Simulation summary

gallium(III) nitride, manganese at the gallium position neighboring a nitrogen monovacancy, charge +2, spin 3/2, about Cs symmetry, nucleus: Ga with 3 N at 1.89 Å, 3.45 Å from the atom with the most spin / hybrid DFT (HSE06) (remark: may be spin-contaminated; the isotropic part lacks core polarization) / isotropic ⁶⁹Ga hyperfine coupling a: -1.29 MHz / axial ⁶⁹Ga hyperfine coupling b (A∥ = a + 2b): -7.32 MHz
wz-AlN:Mg,Si with 8.33% Mg and 8.33% Si as percentages of all cation sites, (0001) film at +3% biaxial strain, one quasi-random Al40Mg4Si4N48 cell, uniform polarization reversal through the layered hexagonal structure / r2SCAN+rVV10 / mean travel of the anions relative to the cations: 1.071 Å / effective charge of an anion over its travel: -3.06 e
a-InGaZnO (In:Ga:Zn = 3:2:1), O atom (bonded to 3 In; 3.23 Å from the defect) at interstitial H (charge -1; as H on metal; nearest metals Ga at 1.7 Å, Ga at 1.9 Å, Ga at 2.8 Å, Ga at 2.9 Å and In at 3.3 Å) / DFT (r2SCAN) (remark: such values missed their lab check; a learned potential made the glass; usually not the lowest form at this charge) / quadrupole coupling C_Q of ¹⁷O: 4.63 MHz / field-gradient asymmetry η: 0.03
Si(001)/SiO2/HfO2 stack, O atom (bonded to 2 Si at 1.62 to 1.70 Å and 1 Hf at 2.42 Å; 2.5 Å from the defect's centre; 0.9 Å into the amorphous SiO2 from the SiO2/HfO2 interface nearest the channel's upper face) at an O vacancy (charge 0; 1.6 Å into the amorphous SiO2 from the SiO2/HfO2 interface nearest the channel's upper face) in a stack / r2SCAN ΔSCF on HSE06 geometries (remark: atoms' shifts narrowly missed their lab check; one small model of the interface) / core-level O 1s binding-energy shift (relative to the mean line inside the amorphous SiO2 on the channel's upper face without the defect): 0.55 eV
short-circuited Ru(0001)/ZrO2(111)/Ru(0001) capacitor with a polar Pca2_1 film, 6 cation planes thick, hcp Ru strained to fit the film, abrupt single-domain model, polarization counted from cubic fluorite, with 1 O removed for each outermost cation at its top interface, at the bottom electrode / PBEsol on r2SCAN+rVV10 geometries (remark: the same calculation in r2SCAN+rVV10 missed its lab check; includes any change in the interface's bonding) / change in the electron barrier on polarization switching (pointing away from the electrode minus toward it): -0.25 eV
O vacancy with 2 added F atoms near the amorphous HfO2/amorphous SiO2 interface, 2.7 Å into the amorphous HfO2 from interface 1 / HISS (remark: one site in one model; includes a wider rearrangement of the stack; not checked against measurements) / binding energy (positive if bound) relative to 2 free F atoms (charge 0 before and after): 12.43 eV / binding energy (positive if bound) relative to 2 free F atoms (Fermi level at the CBM of amorphous HfO2): 12.43 eV
HfZrO4 [Pc], W on Hf's site next to a vacancy of O, polar orthorhombic phase, Hf and Zr in alternate (001) planes, charge 0, spin 1, on the O site with 2 Hf and 2 Zr at a mean 2.19 Å, about C1 symmetry, nucleus: Zr with 6 O at 2.04 to 2.36 Å, 3.3 Å from the atom with the most spin / r2SCAN on HSE06 geometries (remark: hardly checked against measurements for such a metal; the isotropic part lacks core polarization; in a test radical the isotropic part was over 25% off the all-electron value) / axial ⁹¹Zr hyperfine coupling b (A∥ = a + 2b): 0.78 MHz
amorphous In-Ga-O with In:Ga = 2:1, O atom (bonded to 3 In; 3.64 Å from the defect) at an O vacancy (charge 0; the missing O was bonded to 2 In and 1 Ga; nearest metals In at 1.7 Å, In at 1.9 Å, Ga at 2.0 Å, In at 3.6 Å and In at 3.8 Å) / DFT (r2SCAN) (remark: such values missed their lab check; a learned potential made the glass) / quadrupole coupling C_Q of ¹⁷O: 5.13 MHz / field-gradient asymmetry η: 0.30
a-InGaZnO (In:Ga:Zn = 3:1:2), Zn atom (bonded to 4 O; 3.50 Å from the defect) at an O vacancy (charge 0; the missing O was bonded to 3 In; nearest metals In at 1.9 Å, In at 1.9 Å, In at 2.3 Å, Zn at 3.5 Å and Zn at 3.5 Å) / LAK on r2SCAN geometries (remark: such values missed their lab check; a learned potential made the glass; the sign means little, as η is near 1) / quadrupole coupling C_Q of ⁶⁷Zn: 21.4 MHz
non-crystalline In2O3, O atom (bonded to 4 In; 3.01 Å from the defect) (the lower in coupling of 2 such) at an O vacancy holding one H (charge +1; as H on metal; the missing O was bonded to 4 In; nearest metals In at 2.3 Å, In at 2.4 Å, In at 2.5 Å, In at 2.5 Å and In at 3.0 Å) / DFT (r2SCAN) (remark: such values missed their lab check; a learned potential made the glass; the sign means little, as η is near 1) / quadrupole coupling C_Q of ¹⁷O: -0.60 MHz / field-gradient asymmetry η: 0.93
elemental silicon, substitutional platinum neighboring a lithium interstitial, charge 0, spin 1/2, about C1 symmetry, nucleus: Pt with 4 Si at 2.34 to 2.36 Å and 1 Li at 2.50 Å, part of the defect and with the most spin / hybrid DFT (HSE06) (remark: transition-metal guests' couplings missed their lab check; the ground state is unsure; much of the isotropic part may be the PAW potential's error; the orbital term is left out, and may be large) / isotropic ¹⁹⁵Pt hyperfine coupling a: -334 MHz
amorphous In-Ga oxide (In:Ga = 1:2), In atom (bonded to 6 O; to 5 O without the defect; 3.51 Å from the defect) at interstitial H (charge -1; as H on metal; nearest metals Ga at 1.7 Å, In at 2.1 Å, Ga at 2.5 Å, Ga at 3.1 Å and Ga at 3.4 Å) / DFT (r2SCAN) (remark: such values missed their lab check, which had only other elements; a learned potential made the glass; usually not the lowest form at this charge) / quadrupole coupling C_Q of ¹¹⁵In: -147 MHz / field-gradient asymmetry η: 0.61
cleavage by aqueous H3PO4 of the Si-O bond of the SiF2-O unit in cyclic SiF2O(SiH2O) (a model cluster for strained SiO2), 3 further explicit waters, etchant at 1 mol/L, associative path / PBE0-D3(BJ)/SMD//B3LYP-D4 (remark: this method missed its lab check; no saddle was found, so a constrained structure stands in for it) / Gibbs energy of the first transition state relative to the separated reactants (Si-O forms, 25 °C): 32.9 kJ/mol
amorphous In-Zn oxide (In:Zn = 2:1), O atom (bonded to 2 In and 1 Zn; 2.95 Å from the defect) at interstitial H (charge -1; as H on metal; nearest metals In at 1.8 Å, In at 1.9 Å, Zn at 2.6 Å, In at 3.2 Å and Zn at 3.5 Å) / DFT (r2SCAN) (remark: not checked against measurements; a learned potential made the glass; usually not the lowest form at this charge; without the cell's charged background, about 0.2 eV higher per unit of positive charge; with the core hole its sign may differ) / initial-state O 1s binding-energy shift (relative to its element's mean in the defect-free film): -0.20 eV / initial-state O 1s binding-energy shift (relative to the same atom without the defect): -0.08 eV
fourth transition state in the aqueous cleavage of the Ge-N bond of GeF3-NHGe(OH)3 (a cluster model of the oxidised surface of a nitride of Ge) by F⁻, 3 further explicit waters, etchant at 1 mol/L, associative path; at this point: Ge-N breaks / B3LYP-D4/C-PCM / Ge-N distance (bond to the leaving group): 3.474 Å / magnitude of the imaginary frequency: 45 cm-1
low-cristobalite SiO2(101) with 4.9 NH2 per square nanometre, etch step (*O)3Si(OH) + H2O(g) + H2O(g) → (*O)2Si(OH)2 + *OH + H2O(g) (H2O breaking the Si-O back bond, with a second H2O as the proton's relay), 1.63 nm² cell / RPBE//r2SCAN+rVV10 (remark: not checked against measurements; the surface is metastable, as it has a lower form) / co-adsorption energy of both molecules before reaction (negative if bound): -0.45 eV / reaction energy (from the separated reactants to the separated products): 1.21 eV / reaction energy (from the separated reactants to the separated products, at the best site found): 0.39 eV / reaction energy (from the separated reactants to the adsorbed products, before desorption): 1.20 eV
aqueous cleavage of the Si-Si bond of Si(OH)-Si at a corner of a ten-atom cage cut from silicon and capped with H, as on a (111) face (a cluster model of silicon) by F⁻ with NH4⁺, 3 further explicit waters, etchant at 1 mol/L, its parts already together, associative path / LC-ωPBE-D3(BJ)/SMD//B3LYP-D4 (remark: this method missed its lab check) / Gibbs energy of the reactant complex relative to the separated reactants (25 °C): 16.8 kJ/mol / Gibbs energy of the first transition state relative to the separated reactants (Si-F forms, 25 °C): 60.8 kJ/mol / Gibbs energy of the first intermediate relative to the separated reactants (adduct, 25 °C): 48.7 kJ/mol / Gibbs energy of the second intermediate relative to the separated reactants (with the bond broken and a new group on the center, 25 °C): 64.5 kJ/mol / Gibbs energy of the third transition state relative to the separated reactants (H transfer, 25 °C): 89.1 kJ/mol / Gibbs energy of the product complex relative to the separated reactants (25 °C): -31.2 kJ/mol
monoclinic ZrO2 [P21/c], interstitial C, net spin 1 μB at charge +1 and 0 μB at charge 0 / DFT (r2SCAN) (remark: one charge is never the lowest (negative U); the host also self-traps holes; such energies were too low in their lab check) / vertical emission energy if radiative (hole capture at charge 0): 1.56 eV / vertical photoionization energy (hole release from charge +1): 4.10 eV
amorphous Ga-Zn oxide (Ga:Zn = 1:1), Ga atom (bonded to 4 O; 3.83 Å from the defect) at interstitial H (charge -1; as H on metal; nearest metals Zn at 1.7 Å, Zn at 1.8 Å, Zn at 2.3 Å, Zn at 2.4 Å and Zn at 2.7 Å) / DFT (r2SCAN) (remark: such values missed their lab check; a learned potential made the glass; usually not the lowest form at this charge; includes a lasting rearrangement of the glass) / quadrupole coupling C_Q of ⁷¹Ga: -19.2 MHz / field-gradient asymmetry η: 0.17
α-aluminium oxide [R-3c, rhombohedral], silicon at the aluminum position neighboring zirconium at the aluminum position, charge +1, spin 1/2, about C1 symmetry, nucleus: Zr with 6 O at 1.99 to 2.19 Å, part of the defect and with the most spin / hybrid DFT (HSE06) (remark: hardly checked against measurements for such a metal; this charge is never the stable one; much of the isotropic part may be the PAW potential's error; the isotropic part is numerically unsure by about 3 MHz; the orbital term is left out, and may be large; the isotropic part lacks core polarization) / isotropic ⁹¹Zr hyperfine coupling a: 135 MHz
isolated system of one neutral lanthanum atom and one neutral lead atom, lowest electronic state found, the interaction energy over the bare nuclei's repulsion / scalar-relativistic r2SCAN (remark: not checked against measurements; r2SCAN's free La atom has a configuration that isn't the lowest in CCSD(T); lacks spin-orbit coupling, which matters here) / screening function (1.2 Å apart): 0.00296 / screening function (1.3 Å apart): 0.00218 / screening function (1.4 Å apart): 0.00162 / screening function (1.5 Å apart): 0.00121 / screening function (1.6 Å apart): 0.000892 / screening function (1.8 Å apart): 0.000462
macedonite (lead titanium oxide), rhodium at the titanium position / r2SCAN with HSE06 band edges (remark: less sure for a partly filled d or f shell; the host's gap is unsure) / transition level above valence band (+1/0): 0.61 eV / transition level below conduction band (+1/0): 2.45 eV / transition level above valence band (0/-1): 0.93 eV / transition level below conduction band (0/-1): 2.13 eV
thermal ALD cycle WOCl4/purge/HI/purge/H2/purge for W growth on W(110), doses: 10 Pa for 2 s then 100 Pa for 10 s then 100 Pa for 10 s, with 5 s purges / a mean-field microkinetic model on optB88-vdW//rev-vdW-DF2 (worse than guessing on published processes) (remark: this model missed its lab check; the window has gaps) / highest temperature of the ALD window (scanned from 50 to 400 °C): 400 °C
gaseous VOCl2, name: dichlorooxovanadium / binary-encounter-Bethe (BEB) theory on Hartree-Fock orbitals with an ωB97M-V threshold (remark: not checked against measurements; its ionization threshold is unsure; Hartree-Fock's electronic state differs from DFT's, so it's rougher) / total electron-impact ionization cross section at 12 eV: 0.0788 Å²
amorphous In-Ga-O with In:Ga = 3:1, O atom (bonded to 3 In; 3.73 Å from the defect) at an O vacancy (charge +2; the missing O was bonded to 3 In and 1 Ga; nearest metals In at 2.2 Å, Ga at 2.2 Å, In at 2.3 Å, In at 2.5 Å and In at 3.3 Å) / DFT (r2SCAN) (remark: not checked against measurements; a learned potential made the glass; the structure isn't a minimum in HSE06; without the cell's charged background, about 0.2 eV higher per unit of positive charge; with the core hole its sign may differ) / initial-state O 1s binding-energy shift (relative to its element's mean in the defect-free film): -0.30 eV / initial-state O 1s binding-energy shift (relative to the same atom without the defect): 0.32 eV
amorphous In-Zn-O with In:Zn = 1:5, O atom (neighbours Zn at 1.94 Å (which has 4 O), Zn at 1.99 Å (4 O), In at 2.11 Å (5 O), In at 2.30 Å (5 O); 2.43 Å from the defect) at an O vacancy holding one H (charge +1; as H on metal; the missing O was bonded to 2 In and 2 Zn; nearest metals Zn at 2.0 Å, In at 2.2 Å, Zn at 2.3 Å, In at 2.4 Å and In at 2.8 Å) / HSE06 on r2SCAN geometries (remark: such values missed their lab check; a learned potential made the glass) / quadrupole coupling C_Q of ¹⁷O: -1.50 MHz / field-gradient asymmetry η: 0.65
otherwise H-covered diamond(110), reaction H(g) + Cl* → HCl(g) (abstraction by a radical) at a surface C atom, a neighbouring C bears H, 1.07 nm² cell / rev-vdW-DF2//r2SCAN+rVV10 (remark: not checked against measurements) / reaction energy (from the separated reactants to the separated products): -1.43 eV / reaction energy (from the separated reactants to the adsorbed products, before desorption): -1.63 eV / desorption energy of the gaseous product: 0.20 eV
clean anatase TiO2(101), As atom (bonded to 3 H, and to Ti of the surface) of intact adsorbed AsH3, coverage 0.86 per nm² / r2SCAN on r2SCAN+rVV10 geometries / Bader charge of As (ground state): 0.70 e / Bader charge of As (with the core hole, counting its charge): 0.56 e / adsorbate's gain of Bader electrons with the core hole (which overstates the charge transfer): 0.15
rhodium monosilicide [Pnma, orthorhombic], vacancy-mediated migration of chromium, on Rh's site, paired with a vacancy of Rh, axes b < a < c / RPBE on r2SCAN geometries (remark: not checked against measurements; an upper bound; activation energies built on it missed their lab check) / migration barrier (along [010]): 2.66 eV / upper bound on the migration barrier (within the (001) plane): 2.82 eV / upper bound on the migration barrier (in all three dimensions): 3.16 eV / top of the highest hop in which the guest moves (above the lowest guest-vacancy pair): 2.07 eV
hydroxylated monoclinic HfO2(-111), with 2.3 terminal OH and 2.3 bridging OH per nm², reaction O-H* + V(NMe2)4 → O-V(NMe2)3* + HNMe2 (first ligand exchange), 1.31 nm² cell / rev-vdW-DF2//r2SCAN+rVV10 (remark: r2SCAN+rVV10 missed its lab check on barriers; a lower path may exist) / activation barrier (from the adsorbed state): 0.27 eV / transition-state energy (relative to the separated reactants): -0.81 eV / reverse barrier (from the adsorbed products): 0.87 eV
rutile TiO2–ZrO2 with (100) superlattice ordering, 7 and 1 cation planes in turn, stress-free, space group P2, the ideal rutile cell's axes / DFT (PBEsol) (remark: the same calculation in PBEsol on the r2SCAN+rVV10 structure missed its lab check; the rutile cell can't hold a distortion that may lower it) / optical permittivity along a: 6.93 / optical permittivity along b: 6.97 / optical permittivity along c: 7.97
amorphous Ga-Zn-O with Ga:Zn = 1:2, Zn atom (bonded to 4 O; 3.23 Å from the defect) at an O vacancy (charge +2; the missing O was bonded to 4 Zn; nearest metals Zn at 2.4 Å, Zn at 2.5 Å, Zn at 2.7 Å, Zn at 2.8 Å and Zn at 3.2 Å) / LAK on r2SCAN geometries (remark: such values missed their lab check; a learned potential made the glass) / quadrupole coupling C_Q of ⁶⁷Zn: 19.1 MHz